Calculated properties

Formula & Space group & System & Method & Vacuum work function [eV] \\
\hline
Au$_{2}$Ge$_{2}$ScY & P3m1, trigonal & (11$\bar{2}$0) facet, 6.5 Å thin film & r2SCAN & 4.33 \\
TaZn$_{8}$ & I4/mmm, tetragonal & (100) facet, 4.1 Å thin film & HSE06 & 4.20 \\
AsCuZr$_{4}$ & P4/mcc, tetragonal & (101) facet, 6.2 Å thin film & PBEsol & 3.55 \\
In$_{2}$Mg$_{5}$Sr & Immm, orthorhombic & (010) facet, 13.0 Å thin film & HSE06 & 3.53 \\
AlGe$_{2}$Pt$_{7}$ & I4/mmm, tetragonal & (100) facet, 6.0 Å thin film & LDA & 5.16 \\
La2IrPd & P21/m & (010) surface, 6.5 Å film & r2SCAN & 3.07 \\
CoRu$_{4}$ & - & (0001)-cut slab, ~11 Å slab cut parallel to {111} of the cubic parent structure, with Ir occupying the outermost Ru sites & MS-B86bl & 5.26 \\
MgPd$_{2}$Sc$_{3}$ & P4/mmm, tetragonal & (110) facet, 7.1 Å thin film & HSE06 & 3.58 \\
Cr$_{4}$Mo$_{3}$V$_{2}$ & P$\bar{3}$m1, trigonal & (10$\bar{1}$0) facet, 10.9 Å thin film & r2SCAN & 4.05 \\
RhPdZnGa & P4mm & (110) surface, 6.4 Å film & r2SCAN+rVV10 & 4.79 \\
Co$_{2}$N (dicobalt nitride) & - & (100)-cut slab, ~8 Å thick, outermost Co replaced by Ir & vdW-DF3-opt1 & 5.43 \\
AsAuBi$_{2}$ & - & (11$\bar{2}$0)-cut slab, film thickness ~10 Å, plane indexed on the ordered lattice, Ni replacing the outermost Au atoms & HSE06 & 4.41 \\